DFT results

Sr3MgSi8 (P-3m1) by r²SCAN => D_calc 2.94 g cm⁻³, signed distance to the hull of all other phases (positive above) 91 meV/atom, cohesive energy per atom 3.96 eV per atom
TiNb2S4 (Pnnm) by GGA-PBEsol => D_calc 5.15 g cm⁻³, signed distance to the hull of all other phases (positive above) 19 meV/atom, density of states at the Fermi level 0.36 per eV per atom
FeCoSi (Pnma) by r²SCAN => D_calc 7.16 g cm⁻³, cohesive energy per atom 4.95 eV per atom, density of states at the Fermi level 0.635 per eV per atom
La2PdAg2Bi4 (P4/nmm) by r2SCAN+rVV10 => D_calc 9.90 g cm⁻³, signed distance to the hull of all other phases (positive above) 103 meV/atom, cohesive energy per atom 3.85 eV per atom, density of states at the Fermi level 0.34 per eV per atom
Zr2PON (Pnnm) by r2SCAN+rVV10 => D_calc 5.62 g cm⁻³, signed distance to the hull of all other phases (positive above) 6 meV/atom, cohesive energy per atom 6.91 eV per atom
CuSnP (P3m1) by r2SCAN+rVV10 => D_calc 5.69 g cm⁻³, cohesive energy per atom 3.61 eV per atom, density of states at the Fermi level 0.117 per eV per atom
Fe3CoAl4 (I4/mmm) by r²SCAN => D_calc 5.69 g cm⁻³, signed distance to the hull of all other phases (positive above) 56 meV/atom, cohesive energy per atom 4.40 eV per atom, density of states at the Fermi level 0.40 per eV per atom
La7Ti4OsO21 (P-3c1) by r2SCAN+U => D_calc 6.78 g cm⁻³, signed distance to the hull of all other phases (positive above) 28 meV/atom
Co5Ge (Cmmm) by r²SCAN => D_calc 8.97 g cm⁻³, signed distance to the hull of all other phases (positive above) 69 meV/atom, cohesive energy per atom 4.55 eV per atom, density of states at the Fermi level 0.60 per eV per atom
TbInZrS5 (Pnma) by r2SCAN+rVV10 => D_calc 4.53 g cm⁻³, signed distance to the hull of all other phases (positive above) 114 meV/atom
GdV (P-1) by r²SCAN => D_calc 7.27 g cm⁻³, signed distance to the hull of all other phases (positive above) 72 meV/atom, cohesive energy per atom 4.27 eV per atom, density of states at the Fermi level 0.90 per eV per atom
Ti4MoC2N3 (P63/mmc) by r²SCAN => D_calc 6.03 g cm⁻³, signed distance to the hull of all other phases (positive above) 21 meV/atom, cohesive energy per atom 6.80 eV per atom, density of states at the Fermi level 0.47 per eV per atom
MgAlBO4 (Pnma) by r²SCAN => D_calc 3.47 g cm⁻³, signed distance to the hull of all other phases (positive above) -8 meV/atom, cohesive energy per atom 6.28 eV per atom; vs experiment: density = 3.48 g/cm³ (sinhalite, specific gravity)
CrVO4 (Pmn21) by r2SCAN+U => D_calc 4.65 g cm⁻³
KBaFe3O6 (P21) by r2SCAN+U => D_calc 4.27 g cm⁻³, signed distance to the hull of all other phases (positive above) 103 meV/atom
SrRu2SiBi2 (Cm) by r²SCAN => D_calc 8.60 g cm⁻³, signed distance to the hull of all other phases (positive above) 77 meV/atom, cohesive energy per atom 4.43 eV per atom, density of states at the Fermi level 0.52 per eV per atom